Calculated properties

With DFT (LDA), we obtain for tetragonal Cu4 S4 Ti1 (I-42m, No. 121) (-1.5% biaxial strain in the (001) plane) an E_strained − E_unstrained of 3.066 meV/atom and a mean in-plane stress σ_∥ (positive = tensile) of -2.019 GPa.
Calculations on tetragonal Ge1 Si2 Sn1 (P-4m2, No. 115) (-1.5% biaxial strain in the (001) plane) with MACE-MPA-0 (machine-learned potential) yield an E_strained − E_unstrained of 3.238 meV/atom and a mean in-plane stress σ_∥ (positive = tensile) of -1.420 GPa.